First-principles data

We ran ωB97M-V//ωB97X-D3(BJ) on gaseous ZrCl2(OtBu) (name: (tert-butoxo)dichlorozirconium) and found that its proportion of Zr 4d character in the extra electron's orbital in the optimised anion structure is 59 %, its proportion of Zr 5s character in the extra electron's orbital in the optimised anion structure is 37 % and its root-mean-square radius of the excess electron's orbital at the optimized anion geometry is 2.0 Å.
We ran ωB97M-V//ωB97X-D3(BJ) on gaseous ZrHCl3 (name: trichlorohydridozirconium) and found that its proportion of Zr 4d character in the extra electron's orbital in the optimised anion structure is 78 %, its proportion of Cl 3p character in the extra electron's orbital in the optimised anion structure is 10 %, its proportion of Zr 5s character in the extra electron's orbital in the optimised anion structure is 5 %, its proportion of the additional electron's orbital in the relaxed negative ion not described by the free atoms' occupied shells is 7 % and its root-mean-square radius of the excess electron's orbital at the optimized anion geometry is 1.6 Å.
We ran ωB97M-V//ωB97X-D3(BJ) on gaseous Zr(NCO)(OMe)3 (name: (isocyanato)trimethoxozirconium) and found that its proportion of Zr 4d character in the extra electron's orbital in the optimised anion structure is 62 %, its proportion of Zr 5s character in the extra electron's orbital in the optimised anion structure is 28 %, its proportion of O 2p character in the extra electron's orbital in the optimised anion structure is 5 % and its root-mean-square radius of the excess electron's orbital at the optimized anion geometry is 1.9 Å.
We ran ωB97M-V//ωB97X-D3(BJ) on gaseous ZrCl3(dmp) (name: trichloro(3-dimethylaminopropyl)zirconium) and found that its proportion of Zr 4d character in the extra electron's orbital in the optimised anion structure is 76 %, its proportion of Cl 3p character in the extra electron's orbital in the optimised anion structure is 10 %, its proportion of the additional electron's orbital in the relaxed negative ion not described by the free atoms' occupied shells is 9 % and its root-mean-square radius of the excess electron's orbital at the optimized anion geometry is 1.6 Å.
We ran ωB97M-V//ωB97X-D3(BJ) on gaseous ZrF2Cl (name: chlorodifluorozirconium) and found that its proportion of Zr 4d character in the extra electron's orbital in the optimised anion structure is 52 %, its proportion of Zr 5s character in the extra electron's orbital in the optimised anion structure is 45 % and its root-mean-square radius of the excess electron's orbital at the optimized anion geometry is 2.0 Å.
When gaseous ZrCl3(NHMe) (name: trichloro(methylamido)zirconium) is calculated with ωB97M-V//ωB97X-D3(BJ), the proportion of Zr 4d character in the extra electron's orbital in the optimised anion structure is 74 %, the proportion of Cl 3p character in the extra electron's orbital in the optimised anion structure is 10 %, the proportion of Zr 5s character in the extra electron's orbital in the optimised anion structure is 7 %, the proportion of the additional electron's orbital in the relaxed negative ion not described by the free atoms' occupied shells is 7 % and the root-mean-square radius of the excess electron's orbital at the optimized anion geometry is 1.6 Å.
We ran ωB97M-V//ωB97X-D3(BJ) on gaseous ZrF4 (name: zirconium tetrafluoride) and found that its proportion of Zr 4d character in the extra electron's orbital in the optimised anion structure is 58 %, its proportion of Zr 5s character in the extra electron's orbital in the optimised anion structure is 33 %, its proportion of F 2p character in the extra electron's orbital in the optimised anion structure is 6 % and its root-mean-square radius of the excess electron's orbital at the optimized anion geometry is 1.8 Å.
When gaseous ZrF4(OMe2) (name: (dimethyl ether)tetrafluorozirconium) is calculated with ωB97M-V//ωB97X-D3(BJ) (remark: the ion is at best metastable), the proportion of Zr 4d character in the extra electron's orbital in the optimised anion structure is 62 %, the proportion of Zr 5s character in the extra electron's orbital in the optimised anion structure is 25 %, the proportion of F 2p character in the extra electron's orbital in the optimised anion structure is 6 %, the proportion of the additional electron's orbital in the relaxed negative ion not described by the free atoms' occupied shells is 5 % and the root-mean-square radius of the excess electron's orbital at the optimized anion geometry is 1.8 Å.
When gaseous ZrCl2Br (name: bromodichlorozirconium) is calculated with ωB97M-V//ωB97X-D3(BJ) (remark: a ground state's spin is unsure; spin-contaminated), the proportion of Zr 4d character in the extra electron's orbital in the optimised anion structure is 67 %, the proportion of Zr 5s character in the extra electron's orbital in the optimised anion structure is 29 % and the root-mean-square radius of the excess electron's orbital at the optimized anion geometry is 1.8 Å.
When gaseous Zr(NMe2)2(OH)2 (name: bis(dimethylamido)dihydroxozirconium) is calculated with ωB97M-V//ωB97X-D3(BJ) (remark: the ion is at best metastable), the proportion of Zr 4d character in the extra electron's orbital in the optimised anion structure is 60 %, the proportion of Zr 5s character in the extra electron's orbital in the optimised anion structure is 28 % and the root-mean-square radius of the excess electron's orbital at the optimized anion geometry is 2.1 Å.
When gaseous Zr(NEtMe)4 (name: tetrakis(ethylmethylamido)zirconium (TEMAZ)) is calculated with ωB97M-V//ωB97X-D3(BJ) (remark: more diffuse functions might bind the anion more; the ion is at best metastable), the proportion of Zr 4d character in the extra electron's orbital in the optimised anion structure is 81 %, the proportion of Zr 5s character in the extra electron's orbital in the optimised anion structure is 7 % and the root-mean-square radius of the excess electron's orbital at the optimized anion geometry is 1.8 Å.
We ran ωB97M-V//ωB97X-D3(BJ) on gaseous ZrHF2 (name: difluorohydridozirconium) and found that its proportion of Zr 4d character in the extra electron's orbital in the optimised anion structure is 55 %, its proportion of Zr 5s character in the extra electron's orbital in the optimised anion structure is 41 % and its root-mean-square radius of the excess electron's orbital at the optimized anion geometry is 2.1 Å.
When gaseous ZrMe (name: methylzirconium) is calculated with ωB97M-V//ωB97X-D3(BJ), the proportion of Zr 4d character in the extra electron's orbital in the optimised anion structure is 94 % and the root-mean-square radius of the excess electron's orbital at the optimized anion geometry is 1.5 Å.
When gaseous ZrF(NMe2)2 (name: bis(dimethylamido)fluorozirconium) is calculated with ωB97M-V//ωB97X-D3(BJ), the proportion of Zr 4d character in the extra electron's orbital in the optimised anion structure is 50 %, the proportion of Zr 5s character in the extra electron's orbital in the optimised anion structure is 41 %, the proportion of the additional electron's orbital in the relaxed negative ion not described by the free atoms' occupied shells is 6 % and the root-mean-square radius of the excess electron's orbital at the optimized anion geometry is 2.5 Å.
When gaseous Zr(NHMe)(OMe)3 (name: trimethoxo(methylamido)zirconium) is calculated with ωB97M-V//ωB97X-D3(BJ) (remark: the ion is at best metastable), the proportion of Zr 4d character in the extra electron's orbital in the optimised anion structure is 46 %, the proportion of Zr 5s character in the extra electron's orbital in the optimised anion structure is 31 %, the proportion of the additional electron's orbital in the relaxed negative ion not described by the free atoms' occupied shells is 13 % and the root-mean-square radius of the excess electron's orbital at the optimized anion geometry is 2.3 Å.
When gaseous ZrCpH2 (name: (cyclopentadienyl)dihydridozirconium) is calculated with ωB97M-V//ωB97X-D3(BJ), the proportion of Zr 4d character in the extra electron's orbital in the optimised anion structure is 83 %, the proportion of C 2p character in the extra electron's orbital in the optimised anion structure is 15 % and the root-mean-square radius of the excess electron's orbital at the optimized anion geometry is 1.7 Å.
When gaseous Zr(OtBu)3 (name: tris(tert-butoxo)zirconium) is calculated with ωB97M-V//ωB97X-D3(BJ), the proportion of Zr 4d character in the extra electron's orbital in the optimised anion structure is 49 %, the proportion of Zr 5s character in the extra electron's orbital in the optimised anion structure is 43 %, the proportion of the additional electron's orbital in the relaxed negative ion not described by the free atoms' occupied shells is 5 % and the root-mean-square radius of the excess electron's orbital at the optimized anion geometry is 2.4 Å.